Task: estimate the harmonic transition-state theory on r²SCAN+rVV10//rev-vdW-DF2 result for the reaction N2H4* → 2 NH2* on Rh(111) precovered with 3.0 PF3 per nm² (1.01 nm² cell) (remark: the same calculation in rev-vdW-DF2 missed its lab check on clean surfaces' barriers; any barrier to entering the layer is left out; the slab's lower magnetic state isn't used).
Answer: log10 of the reaction probability per collision from the gas (300 °C, if the layer doesn't block it) 0.0

Task: estimate the harmonic transition-state theory on optB88-vdW//rev-vdW-DF2 result for the HCOOH* → COOH* + H* step on an Ru(10-15) slab with 1.2 chd per nm² already adsorbed (1.69 nm² cell, chd: 1,3-cyclohexadiene) (remark: the same calculation in rev-vdW-DF2 missed its lab check on clean surfaces' barriers; any barrier to entering the layer is left out; the saddle is mainly another motion than the bond's breaking).
Answer: log10 of the reaction probability per collision from the gas (300 °C, if the layer doesn't block it) 0.0

Q: What does harmonic transition-state theory on RPBE//rev-vdW-DF2 give for the MoO2(acac)2* to MoO(acac)2* + O* conversion on the (110) surface of molybdenum precovered with 14.3 zinc atoms per nm² (1.75 nm² cell, acac: acetylacetonate) (remark: may be too fast, as any rise to the separated fragments isn't counted)?
A: The log10 of the reaction probability per collision from the gas (300 °C) is -26.9.

Task: estimate the harmonic transition-state theory on RPBE//rev-vdW-DF2 result for the reaction HCOOH* → COOH* + H* on Ir(111) precovered with 1.9 acac per nm² (1.61 nm² cell, acac: acetylacetonate) (remark: any barrier to entering the layer is left out).
Answer: log10 of the reaction probability per collision from the gas (300 °C, if the layer doesn't block it) -13.0